First-principles data

| Compound | Symmetry | System | Method | Theoretical lowest direct bandgap [eV] |
|---|---|---|---|---|
| monoclinic PtPdSe4 | #14 | (001) surface, film thickness 8.9 Å | HSE06@PBE | 0.956 |